Formula & Case & Method & Remark & Result \\
\hline
hydroxylated α-Al2O3(0001), with 15.3 bridging OH per nm² & ordered monolayer of the aminosilane C15H35NSi (O-H* + R-SiMe2(NMe2) → O-SiMe2R* + HNMe2, R = undecyl), 3.41 molecules per nm², 2 per cell & rev-vdW-DF2 & - & number of gauche bonds in the tails 1 per cell; mean number of bonds to the surface 1 per molecule; mean bond length from the molecule's Si to the surface's O 1.68 Å \\
α-quartz SiO2(0001) with 9.7 geminal silanols per nm² & ordered monolayer of the silanetriol C8H20O3Si (O-H* + R-Si(OH)3 → O-Si(OH)2R* + H2O, R = octyl), 4.87 molecules per nm², 1 per cell & rev-vdW-DF2 & the silanes aren't cross-linked & number of gauche bonds in the tails 0 per cell; mean number of bonds to the surface 1 per molecule; bond length from the molecule's Si to the surface's O 1.67 Å \\
clean TiN(100) & ordered monolayer of the amine C8H19N (R-NH2 → RNH2*, R = octyl), molecular coverage 3.74 nm⁻², 1 per periodic cell & rev-vdW-DF2 & - & number of gauche bonds in the tails 0 per cell; mean number of bonds to the surface 1 per molecule; bond length from the molecule's N to the surface's Ti 2.32 Å \\
bare Cu(111) substrate & ordered monolayer of the phosphonic acid C8H19O3P (R-PO(OH)2 → RPO3H* + ½ H2, R = octyl), molecular coverage 3.64 nm⁻², 1 per periodic cell & rev-vdW-DF2 & - & number of gauche bonds in the tails 0 per cell; mean number of bonds to the surface 3 per molecule; mean bond length from the molecule's O to the surface's Cu 2.16 Å \\
bare Mo(110) substrate & ordered monolayer of the sulfonic acid C8H18O3S (R-SO3H → RSO3* + ½ H2, R = octyl), molecular coverage 4.09 nm⁻², 2 per periodic cell & rev-vdW-DF2 & - & number of gauche bonds in the tails 0 per cell; mean number of bonds to the surface 3 per molecule; mean bond length from the molecule's O to the surface's Mo 2.25 Å \\
bare Co(0001) substrate & ordered monolayer of the carboxylic acid C12H24O2 (R-COOH → RCOO* + ½ H2, R = undecyl), molecular coverage 5.44 nm⁻², 2 per periodic cell & rev-vdW-DF2 & - & number of gauche bonds in the tails 0 per cell; mean number of bonds to the surface 2 per molecule; mean bond length from the molecule's O to the surface's Co 1.98 Å \\
pristine m-HfO2(-111) & ordered monolayer of the phosphonic acid C10H6F17O3P (R-PO(OH)2 → RPO3H* + H*, R = 1H,1H,2H,2H-perfluorodecyl, H* on a surface anion), molecular coverage 2.29 nm⁻², 1 per periodic cell & rev-vdW-DF2 & protons moved, so the layer isn't quite the equation's product & number of gauche bonds in the tails 0 per cell; mean number of bonds to the surface 3 per molecule; mean bond length from the molecule's O to the surface's Hf 2.16 Å \\
bare W(110) substrate & ordered monolayer of the phosphonic acid C11H25O4P (R-PO(OH)2 → RPO3H* + ½ H2, R = 11-hydroxyundecyl), molecular coverage 4.04 nm⁻², 2 per periodic cell & rev-vdW-DF2 & - & number of gauche bonds in the tails 0 per cell; mean number of bonds to the surface 3 per molecule; mean bond length from the molecule's O to the surface's W 2.29 Å \\
pristine (101) face of TiO2 in the anatase structure & ordered monolayer of the phosphonic acid C11H25O4P (R-PO(OH)2 → RPO3H* + H*, R = 11-hydroxyundecyl, H* on a surface anion), molecular coverage 5.17 nm⁻², 2 per periodic cell & rev-vdW-DF2 & protons moved, so the layer isn't quite the equation's product & number of gauche bonds in the tails 0 per cell; mean number of bonds to the surface 1 per molecule; mean bond length from the molecule's O to the surface's Ti 2.06 Å \\
bare Ru(0001) & ordered monolayer of the amine C12H27N (R-NH2 → RNH2*, R = dodecyl), 4.54 molecules per nm², 2 per cell & rev-vdW-DF2 & - & number of gauche bonds in the tails 0 per cell; mean number of bonds to the surface 1 per molecule; mean bond length from the molecule's N to the surface's Ru 2.23 Å \\
bare Au(111) substrate & ordered monolayer of the carboxylic acid C9H18O2 (R-COOH → RCOO* + ½ H2, R = octyl), molecular coverage 4.58 nm⁻², 1 per periodic cell & rev-vdW-DF2 & without the herringbone reconstruction & number of gauche bonds in the tails 0 per cell; mean number of bonds to the surface 2 per molecule; mean bond length from the molecule's O to the surface's Au 2.24 Å \\
clean Cu2O(111) & ordered monolayer of the thiol C11H25NS (R-SH → RS* + H*, R = 11-aminoundecyl, H* on a surface anion), molecular coverage 3.23 nm⁻², 1 per periodic cell & rev-vdW-DF2 & a non-stoichiometric surface may be more stable; includes a rearrangement of the surface & number of gauche bonds in the tails 0 per cell; mean number of bonds to the surface 2 per molecule; mean bond length from the molecule's S to the surface's Cu 2.18 Å \\
bare Ag(111) substrate & ordered monolayer of the phosphonic acid C4H11O3P (R-PO(OH)2 → RPO3H* + ½ H2, R = butyl), molecular coverage 3.47 nm⁻², 1 per periodic cell & rev-vdW-DF2 & - & number of gauche bonds in the tails 0 per cell; mean number of bonds to the surface 3 per molecule; mean bond length from the molecule's O to the surface's Ag 2.40 Å \\
pristine m-ZrO2(-111) & ordered monolayer of the thiol C11H24S (R-SH → RS* + H*, R = undecyl, H* on a surface anion), molecular coverage 4.51 nm⁻², 2 per periodic cell & rev-vdW-DF2 & protons moved, so the layer isn't quite the equation's product & number of gauche bonds in the tails 0 per cell; mean number of bonds to the surface 1 per molecule; mean bond length from the molecule's S to the surface's Zr 2.78 Å \\